Simulation summary

3-layer stack of BN in Ab Bc Ab stacking, sites lettered from the bottom, anions in capitals by rev-vdW-DF2 with spin-orbit coupling (remark: not checked against measurements) -> calculated bandgap energy 4.34 eV
calcium- and hafnium-codoped wurtzite GaN, with 16.7% and 16.7% of cation sites occupied, respectively, (0001) film at 0% biaxial strain, one quasi-random Ga32Ca8Hf8N48 cell by HSE06 on r2SCAN+rVV10 geometries (remark: this method missed its lab check) -> calculated bandgap energy (counting any defect levels) 2.46 eV
monoclinic (P21/c) Hf0.5Zr0.5O2 with Ge on 3.12% of the cation sites and Ti on 3.12% of the cation sites, stress-free, one quasi-random Hf15Zr15GeTiO64 cell by HSE06 (remark: not checked against measurements) -> calculated bandgap energy (counting any defect levels) 4.82 eV
nonpolar orthorhombic Pbcn polymorph of HfO2 at an Ca cation fraction of 3.12% and a compensating O-vacancy site fraction of 1.56%, clamped to the polar phase's (001) plane at -2% biaxial strain, in its own lowest orientation, one quasi-random Hf31CaO63 cell by HSE06 on r2SCAN+rVV10 geometries (remark: not checked against measurements) -> calculated bandgap energy (counting any defect levels) 5.29 eV
layered hexagonal (held flat) AlN with Hf on 18.8% of the cation sites and compensating vacancies on 6.25% of the cation sites, stress-free, one quasi-random Al36Hf9N48 cell by HSE06 on r2SCAN+rVV10 geometries (remark: this method missed its lab check) -> calculated bandgap energy (counting any defect levels) 3.10 eV
bilayer PtS2 (antiparallel, AbC AcB stacking), at -4% biaxial strain, sites lettered from the bottom, anions in capitals by HSE06 on r2SCAN+rVV10 geometries (remark: not checked against measurements) -> calculated bandgap energy 2.07 eV
α-PbO2-type TiO2 supercell of 16 formula units with 1 Ti replaced by Be and another 2 by Ta, lowest arrangement found, stress-free, space group P1 by HSE06 on r2SCAN+rVV10 geometries (remark: not checked against measurements; the α-PbO2-type cell is partly reconstructed; the α-PbO2-type cell's phonons weren't tested) -> calculated bandgap energy 4.34 eV
antiparallel bilayer of H-WTe2 on H-MoTe2 in AbA CbC stacking, sites lettered from the bottom, anions in capitals, strained to a common lattice by rev-vdW-DF2 (remark: not checked against measurements) -> calculated bandgap energy 0.98 eV
(Sc + Ta)-doped rutile TiO2 (16-f.u. cell, Ti sites substituted with 1 Sc and 1 Ta), lowest arrangement found, stress-free, space group Fmm2 by HSE06 on r2SCAN+rVV10 geometries (remark: not checked against measurements; its symmetry isn't settled) -> calculated bandgap energy 3.43 eV
polar orthorhombic (Pca21) ZrO2 with Sc on 6.25% of the cation sites and compensating vacancies on 1.56% of the O sites, (001) film at -2% biaxial strain, one quasi-random Zr30Sc2O63 cell, uniform polarization reversal through the tetragonal structure by HSE06 on r2SCAN+rVV10 geometries -> calculated bandgap energy (at the transition state) 5.36 eV
gadolinium-doped tetragonal ZrO2 (space group P42/nmc) with Gd on 12.5% of its cation sites and compensating vacancies on 3.12% of its O sites, stress-free, one quasi-random Zr28Gd4O62 cell by PBEsol (remark: not checked against measurements; 4f levels left out) -> calculated bandgap energy (counting any defect levels) 3.90 eV
Gd-doped wurtzite GaN with Gd on 25% of cation sites, stress-free, one quasi-random Ga36Gd12N48 cell by HSE06 on r2SCAN+rVV10 geometries (remark: this method missed its lab check; 4f levels left out) -> calculated bandgap energy (counting any defect levels) 2.93 eV